Calculated properties

HfO2(001) (monoclinic, aminated, 3.8 bridging NH2 + 3.8 bridging OH per nm²), surface Hf atom (bonded to 5 O and N, and to Br of the adsorbate; 1.2 Å below the adsorbate-free surface's top heavy atom) beside reacted HBr (split into Br (on Hf) and H (on O)), at a coverage of 0.95/nm² / HSE06 ΔSCF on r²SCAN+rVV10 geometries (remark: its lab check passed, but had no case like this; the surface is metastable, as it has a lower form; other products may be lower; less sure for a transition metal in a compound) / ΔEB(Hf 4f7/2) relative to the substrate line: -0.22 eV